DFT results

Calculations on ZnMn2O6 (space group P-31m, #162) (absolute temperature 600 K) with r²SCAN+U (remark: metallic, and in good metals electrons carry most of the heat; the lattice part leaves out scattering by electrons, so may be too high) yield a κL ∥ a (within one 100 nm grain) of 3.4 W/(m K), a grain-interior phonon thermal conductivity parallel to b at 100 nm grain size of 3.4 W/(m K) and a c-axis κph within one 100 nm crystallite of 1.8 W/(m K).
Calculations on scheelite-type YVO4 with r²SCAN yield a computed energy gap of 3.17 eV. In the lab, YVO4 (I41/amd) shows a band gap of 3.8 eV.
Calculations on Zn2GaPN4 (space group I-4, #82) with r²SCAN (remark: signs depend on the cell's orientation) yield an EO coefficient r41 of -0.61 pm/V, an EO coefficient r63 of -0.59 pm/V, an EO coefficient r51 of 0.09 pm/V and an EO coefficient r13 of 0.07 pm/V.
With r²SCAN, we obtain for LaSi3N5 (space group P212121) a vibrational free energy at 50 K of 100 meV/atom, a vibrational free energy at 100 K of 99 meV/atom, a vibrational free energy at 200 K of 93 meV/atom, a vibrational free energy at 298 K of 82 meV/atom, a vibrational free energy at 600 K of 20 meV/atom and a vibrational free energy at 1000 K of -114 meV/atom.
Calculations on electron transport in PON (space group Cc, #9) with r²SCAN + SOC yield a maximum S²σ/τ at room temperature of 4.6 ×10¹⁰ W/(m K² s), a maximum S²σ/τ at 600 K of 14 ×10¹⁰ W/(m K² s) and a maximum S²σ/τ at 900 K of 29 ×10¹⁰ W/(m K² s).
With r²SCAN, we obtain for genthelvite (Zn4Be3Si3O12S) (remark: without LO-TO splitting) a highest-frequency Γ mode without LO–TO splitting of 1013 cm⁻¹.
With r²SCAN+rVV10, we obtain for TlGaSe2 (space group I4/mcm, #140) an enthalpy of formation of -0.67 eV atom⁻¹.
With HSE06 + SOC, we obtain for electron transport in C3H10CaCl2N2O4 (space group P-1, #2) (remark: The electrons are so heavy that they may hop rather than move in bands, which the calculation assumes) a thermoelectric power (TEP) at room temperature with doping of 1e+18 per cubic centimetre of -709 μV K⁻¹, a thermoelectric power (TEP) at room temperature with doping of 1e+19 per cubic centimetre of -511 μV K⁻¹, a thermoelectric power (TEP) at room temperature with doping of 1e+20 per cubic centimetre of -313 μV K⁻¹ and a thermoelectric power (TEP) at room temperature with doping of 1e+21 per cubic centimetre of -117 μV K⁻¹.